Simulation summary

An O atom (of a hydroxyl; neighbours Ga at 1.88 Å (which has 4 O), In at 2.17 Å (5 O); H at 0.977 Å; 0.98 Å from the defect) at interstitial H (charge +1; as a hydroxyl; nearest metals Ga at 2.3 Å, Zn at 2.5 Å, In at 2.6 Å, Ga at 2.8 Å and Zn at 3.4 Å) in a-InGaZnO4 at a low density of 5.24 g/cm³ (1 eV smearing, energy calibration from the experimental ZnO peak position) was studied in r²SCAN with a full core hole (remark: such values missed their lab check; a learned potential made the glass; includes a lasting rearrangement of the glass), where its O K-edge absorption onset at a cross section of 0.25 Mb equals 533.68 eV, its O K-edge XAS intensity-weighted average energy (IWAE, 528–548 eV) equals 539.31 eV, its location of the 1st of 2 maxima in the O K-edge absorption cross-section equals 536.3 eV and its O K-edge NEXAFS peak energy (2nd peak out of 2) equals 538.8 eV.